Computed values

At the HSE06 hybrid DFT level, a defect pair of substitutional calcium on the hafnium site and an oxygen-site vacancy (Ca_Hf–V_O) in monoclinic hafnium dioxide (P2₁/c) (charge -1, spin 1/2, on the O site with 3 Hf at a mean 2.08 Å, about C1 symmetry, nucleus: Hf with 6 O at 2.03 to 2.22 Å, with the most spin) (remark: hardly checked against measurements for such a metal; the orbital term is left out, and may be large; the isotropic part lacks core polarization) shows a hafnium-177 hyperfine interaction tensor eigenvalue closest to zero of 189 MHz, a ¹⁷⁷Hf principal hyperfine coupling constant (middle by magnitude) of 195 MHz and a ¹⁷⁷Hf principal hyperfine coupling constant (largest in magnitude) of 237 MHz. At the HSE06 hybrid DFT level, La on Zr's site next to Si on Hf's site in HfZrO4 (Pc) (polar orthorhombic phase, Hf and Zr in alternate (001) planes, charge 0, spin 1/2, about C1 symmetry, nucleus: Hf with 7 O at 2.09 to 2.32 Å, 3.44 Å from the atom with the most spin) (remark: a lower, rearranged state exists; the isotropic part lacks core polarization) shows a hafnium-177 hyperfine interaction tensor eigenvalue closest to zero of -10.5 MHz, a ¹⁷⁷Hf principal hyperfine coupling constant (middle by magnitude) of -11.4 MHz and a ¹⁷⁷Hf principal hyperfine coupling constant (largest in magnitude) of -11.9 MHz.